HSE06 hybrid DFT run on KO4RhSn in Imma finished: calculated minimum vertical gap between the valence and conduction bands = 3.16 eV, calculated band gap with SOC = 3.08 eV, calculated lowest direct energy gap with spin–orbit effects = 3.14 eV
HSE06 hybrid DFT run on YbMgNiH4 in P213 finished: calculated minimum vertical gap between the valence and conduction bands = 2.49 eV, calculated band gap with SOC = 1.86 eV, calculated lowest direct energy gap with spin–orbit effects = 1.91 eV
HSE06 hybrid DFT run on Cl3Re6Se8Tl in P-1 finished: calculated minimum vertical gap between the valence and conduction bands = 2.22 eV, calculated band gap with SOC = 2.06 eV, calculated lowest direct energy gap with spin–orbit effects = 2.09 eV
HSE06 hybrid DFT run on beta-RbMnCl3·2H2O finished: calculated minimum vertical gap between the valence and conduction bands = 5.33 eV
HSE06 hybrid DFT run on Be2H6Yb in P-1 finished: calculated minimum vertical gap between the valence and conduction bands = 1.88 eV, calculated band gap with SOC = 1.31 eV, calculated lowest direct energy gap with spin–orbit effects = 1.34 eV
HSE06 hybrid DFT run on Cd2MgO4Zn in Imma finished: calculated minimum vertical gap between the valence and conduction bands = 1.92 eV, calculated band gap with SOC = 1.91 eV
HSE06 hybrid DFT run on Au3BiO6 in C2/m finished: calculated minimum vertical gap between the valence and conduction bands = 1.83 eV, calculated band gap with SOC = 1.37 eV, calculated lowest direct energy gap with spin–orbit effects = 1.87 eV
HSE06 hybrid DFT run on hydrazoic acid in Cc finished: calculated minimum vertical gap between the valence and conduction bands = 5.46 eV, calculated band gap with SOC = 5.43 eV
r2SCAN+rVV10 run on ZrSnSeS3 in Pmn21 finished: calculated minimum vertical gap between the valence and conduction bands = 0.85 eV, calculated band gap with SOC = 0.31 eV
r2SCAN+rVV10 run on Rb2Se4Te in C2/m finished: calculated minimum vertical gap between the valence and conduction bands = 1.30 eV, calculated band gap with SOC = 1.11 eV
HSE06 hybrid DFT run on CsAgPdCl6 in P312 finished: calculated minimum vertical gap between the valence and conduction bands = 1.78 eV, calculated band gap with SOC = 1.70 eV
HSE06 hybrid DFT run on C8H7N3O in P21/c finished: calculated minimum vertical gap between the valence and conduction bands = 4.30 eV, calculated band gap with SOC = 4.24 eV